Computed values

gaseous MgH(NHMe), name: hydrido(methylamido)magnesium by ωB97X-D3(BJ) -> Hirshfeld charge on the Mg atom 0.61 e, Hirshfeld charge on the lone H on the central Mg -0.25 e, Hirshfeld charge on the methylamido ligand -0.36 e
amorphous indium gallium oxide with an atomic In:Ga ratio of 1:1, O atom (bonded to 3 Ga; 3.22 Å from the defect) at an O vacancy (charge 0; the missing O was bonded to 2 In and 1 Ga; nearest metals In at 1.8 Å, In at 2.3 Å, Ga at 3.0 Å, Ga at 3.1 Å and Ga at 3.3 Å) by r2SCAN meta-GGA (remark: not checked against measurements; a learned potential made the glass; with the core hole its sign may differ) -> initial-state O 1s binding-energy shift (relative to its element's mean in the defect-free film) 0.28 eV, initial-state O 1s binding-energy shift (relative to the same atom without the defect) -0.06 eV
substitutional nitrogen on the inner sulfur sublattice of a free-standing TiS3 monolayer by rev-vdW-DF2 -> most stable charge with Fermi level in mid gap 0.00 e
InGaZnO4 in a low-density amorphous state at 5.24 g/cm³, O atom (bonded to 2 In, 1 Ga and 1 Zn; 3.07 Å from the defect) at an O vacancy holding two H (charge +2; as one H on metal and a hydroxyl; the missing O was bonded to 2 In and 2 Zn; nearest metals In at 2.0 Å, In at 2.2 Å, Zn at 2.2 Å, Zn at 2.3 Å and Ga at 3.4 Å) by r2SCAN meta-GGA (remark: such values missed their lab check; a learned potential made the glass; the sign means little, as η is near 1) -> quadrupole coupling C_Q of ¹⁷O -2.34 MHz, field-gradient asymmetry η 0.98
dipolar dissociation (DD) channel e⁻ + Si(O)H2 → O⁻ + [SiH2]⁺ + e⁻ (gas phase) by CCSD(T)//ωB97X-D3(BJ) (remark: not checked against measurements) -> thermochemical threshold energy at 0 K 13.95 eV
gaseous MoO(OH)2, name: dihydroxooxomolybdenum by r2SCAN-D4//ωB97X-D3(BJ) (remark: not checked against measurements; a ground state's spin is unsure) -> vertical ionization energy 8.30 eV, adiabatic ionization energy 7.76 eV, vertical electron affinity 0.84 eV, adiabatic electron affinity 1.15 eV
3C-SiC, gallium incorporated on the silicon sublattice (GaSi), charge state -1, free-carrier scattering neglected by r2SCAN + T-matrix and Boltzmann transport (remark: this method missed its lab check on dopants that give free carriers; the defect's scattering is probably a little low; may not be converged in the phonon mesh) -> threshold defect concentration (lowering the lattice thermal conductivity at 300 K by 10%) 4.2e+18 cm⁻³, threshold defect concentration (lowering the lattice thermal conductivity at 300 K by 50%) 1e+20 cm⁻³
gas-phase reaction Hf(N(CH3)2)4 + SiH3NHSiH3 → Hf(N(SiH3)2)(N(CH3)2)3 + HN(CH3)2, second reactant: a molecular model of an imide bridge; surface modeled: silicon nitride by ωB97X-D3(BJ) -> Hf-N distance (reacting bond in the first reactant) 2.05 Å, Hf-N Mayer bond order (reacting bond in the first reactant) 1.04, Hirshfeld charge on the Hf in the first reactant 0.70 e, H-N distance (reacting bond in the second reactant) 1.01 Å, H-N Mayer bond order (reacting bond in the second reactant) 0.91
H3O⁺-assisted Ga–As bond oxidation by H2O2 in aqueous solution for the Ga(OH)2(H2O)-AsH2 cluster model of GaAs, 3 additional explicit water molecules, 1 M preassociated etchant, stepwise oxidation by PBE0-D3(BJ)/SMD//B3LYP-D4 (remark: this method missed its lab check; includes the metal's uptake of water; the metal may hold too few waters) -> Gibbs energy of the reactant complex relative to the separated reactants (25 °C) -42.1 kJ/mol, Gibbs energy of the first transition state relative to the separated reactants (As-O forms, O-O breaks and H transfer, 25 °C) 55.0 kJ/mol, Gibbs energy of the first intermediate relative to the separated reactants (with the bond whole and no new group other than water on the metal after the oxidant has split, 25 °C) -286.6 kJ/mol, Gibbs energy of the second intermediate relative to the separated reactants (with the bond whole and no new group other than water on the metal after the oxidant has split, 25 °C) -319.3 kJ/mol, Gibbs energy of the third transition state relative to the separated reactants (Ga-As breaks, 25 °C) -281.4 kJ/mol, Gibbs energy of the product complex relative to the separated reactants (25 °C) -343.3 kJ/mol
amorphous indium zinc oxide with an atomic In:Zn ratio of 1:2, Zn atom (bonded to 4 O; 3.92 Å from the defect) at interstitial H (charge -1; as H on metal; nearest metals Zn at 1.7 Å, Zn at 1.8 Å, In at 2.1 Å, Zn at 3.1 Å and Zn at 3.7 Å) by HSE06 on r2SCAN geometries (remark: such values missed their lab check; a learned potential made the glass; usually not the lowest form at this charge) -> quadrupole coupling C_Q of ⁶⁷Zn -11.9 MHz
CH3CH2CH3 adsorbed on Si-terminated ZrSi2(021) (axes c < a < b) by rev-vdW-DF2 -> C-C bond length within the adsorbate 1.52 Å
Si0.5Ge0.5(100)-(2×1), with one Cl on each dimer atom, etch step (*Ge)2GeCl2 + Cl2(g) → (*Ge)GeCl3 + *GeCl (Cl2 breaking the Ge-Ge back bond; once the site has reacted with 1 Cl2), at a site where one Ge atom starts bonded to Cl at 2.14, Cl at 2.25, Ge at 2.43, Ge at 2.53 Å, 1.22 nm² cell by r2SCAN+rVV10 (remark: includes the strain of a crowded layer; one random arrangement of the alloy) -> Ge-Cl distance at the transition state (a bond that the reaction forms, shorter of two) 3.40 Å, Ge-Cl distance at the transition state (a bond that the reaction forms, longer of two) 4.77 Å, Cl-Cl distance at the transition state (a bond that the reaction breaks) 2.01 Å, Ge-Ge distance at the transition state (a bond that the reaction breaks) 2.66 Å, lower bound on the transition state's imaginary frequency 25 cm-1
Ni + Ba system (two neutral atoms in free space), lowest potential curve found, separated-atom asymptote set to zero by scalar-relativistic r2SCAN (remark: not checked against measurements) -> interaction energy (0.7 Å apart) 707.1 eV, interaction energy (0.8 Å apart) 418.5 eV, interaction energy (0.9 Å apart) 246.9 eV, interaction energy (1 Å apart) 147.0 eV, interaction energy (1.1 Å apart) 88.77 eV, interaction energy (1.2 Å apart) 54.10 eV
monoclinic (P21/c) ZrO2 with La on 6.25% of the cation sites and Nb on 6.25% of the cation sites, clamped to the polar phase's (001) plane at -2% biaxial strain, in its own lowest orientation, one quasi-random Zr28La2Nb2O64 cell by r2SCAN+rVV10 -> mean Bader charge of La 2.14 e, mean Bader charge of Zr 2.68 e, mean Bader charge of Nb 2.87 e, mean Bader charge of O -1.33 e
aqueous [Fe(C2H3O2)(H2O)5]²⁺, octahedral, sextet, ligand bound by 1 carboxyl O; ligand, in any protonation state: acetate by ωB97M-V/SMD//B3LYP-D4 with 12 explicit outer waters -> total intrinsic atomic orbital charge on the outer waters 0.71 e
clean (110) facet of W, reaction MoCp2H2 → MoH(C5H5)2* + H* (MoCp2H2 = bis(cyclopentadienyl)dihydridomolybdenum) at a full inhibitor layer of butanethiol (bound by BuSH → C4H9* + S* + ½ H2; 2.7 per nm²), less one molecule per cell,, A = 1.48 nm² per cell by r2SCAN+rVV10 (remark: the inhibitors move aside, over an unknown barrier) -> Bader charge of the reacting W atom at the transition state 0.14 e, Bader charge of the reacting Mo atom at the transition state 0.93 e, Bader charge of the reacting H atom at the transition state -0.37 e
F⁺ elimination from BOF⁺ in vacuum to yield BO by ωB97M-V//ωB97X-D3(BJ) (remark: not checked against measurements) -> dissociation energy at 0 K 11.50 eV
a-Al2O3 with an OH site density of 7.2 sites/nm², reaction [C6H5S]* + MoCl5 → Cl* + [C6H5S]MoCl4 at a full inhibitor layer of benzenethiol (bound by PhSH + OH* → C6H5S* + H2O; 2.7 per nm²), A = 1.11 nm² per cell by r2SCAN+rVV10 (remark: not checked against measurements; in the adsorbed product the ligand only bridges to the surface; one patch of a glass that a learned potential made; the slab has a lower form) -> reaction energy (from the separated reactants to the adsorbed products) -1.68 eV
(111)-oriented CoSi2 with a bare surface ending in the atomic planes Si, Co, Si, O atom (in C2CoNO3; bonded to N) of reacted Co(CO)3(NO) (split into C2CoNO3 (on Co and Si) and CO (on Co)), adsorbed at an areal density of 0.91/nm² by r2SCAN ΔSCF on r2SCAN+rVV10 geometries (remark: not checked against measurements; other products may be lower) -> core-level O 1s binding-energy shift (relative to O bonded to N in gaseous Co(CO)3(NO), after adding the adsorbate-free surface's work function) -2.28 eV, initial-state part of the O 1s shift (relative to O bonded to N in gaseous Co(CO)3(NO), after adding the adsorbate-free surface's work function) 0.56 eV, final-state (screening) part of the O 1s shift (relative to O bonded to N in gaseous Co(CO)3(NO), after adding the adsorbate-free surface's work function) -2.84 eV
free-standing (110) film of 8 cation layers cut from zinc blende (F-43m) GaN, indexed with a = 4.5 Å, b = 4.5 Å, c = 4.5 Å, no adsorbates by r2SCAN+rVV10 (remark: this method missed its lab check) -> change from the bulk in the spacing between cation layers 1 and 2 (counted from the surface, mean of both faces) -15.8 %, change from the bulk in the spacing between cation layers 2 and 3 (counted from the surface, mean of both faces) 3.9 %, change from the bulk in the spacing between cation layers 3 and 4 (counted from the surface, mean of both faces) -1.4 %, change from the bulk in the spacing between cation layers 4 and 5 (counted from the surface, mean of both faces) 0.8 %
removal of one iodine atom from an isolated CCl2I molecule to leave CCl2 by B2GP-PLYP-D3(BJ)//ωB97X-D3(BJ) (remark: not checked against measurements) -> bond dissociation energy at 0 K 1.71 eV
gaseous CF3OO⁺, triplet, in loosely held pieces, cation of: trifluoromethylperoxyl radical by ωB97X-D3(BJ) -> zero-point energy 0.532 eV, lowest harmonic wavenumber 47 cm-1, highest harmonic wavenumber 1717 cm-1
near-interface Si dangling bond with three O neighbours in SiO2/Si(001) (model 2), 2.6 Å into the amorphous SiO2 from interface 1, total charge 0, reaction: among the atoms of Si• + HCl, a step that breaks H-Cl and Si-H and forms Si-H and Si-Cl by r2SCAN+rVV10 (remark: one path at one site in one model; a more direct path may be much lower; not checked against measurements) -> energy of the transition state relative to the neutral dangling bond alone and HCl in the gas 0.38 eV
amorphous HfO2 with 6.7 OH per nm², reaction O-[C4H12NSi]* + Hf(OtBu)4 → O-Hf(OtBu)3* + [C4H12NSi]OtBu (Hf(OtBu)4 = tetrakis(tert-butoxo)hafnium) at a full inhibitor layer of bis(dimethylamino)dimethylsilane (bound by SiMe2(NMe2)2 + H* → SiC4H12N* + C2H7N; 1.7 per nm²), less one molecule per cell,, 1.19 nm² cell, gas at 10 Pa by transition-state theory on HSE06-D3(BJ)//r2SCAN+rVV10 (remark: not checked against measurements; crowded by its periodic images; from a constrained structure, not a true saddle; one patch of a glass that a learned potential made; with estimated vibrations) -> log10 of the rate constant of the reaction from the adsorbed state in s⁻¹ (250 °C) -5.0